HSE06 predicts that Ag on Hf's site in HfZrO4 (Pc) (polar orthorhombic phase, Hf and Zr in alternate (001) planes, charge -2, spin 1/2, about C1 symmetry, nucleus: Ag with 5 O at 2.10 to 2.43 Å, part of the defect and with the most spin) (remark: transition-metal guests' couplings missed their lab check; the orbital term is left out, and may be large) has an isotropic ¹⁰⁷Ag hyperfine coupling a of 116 MHz and an axial ¹⁰⁷Ag hyperfine coupling b (A∥ = a + 2b) of 35.8 MHz.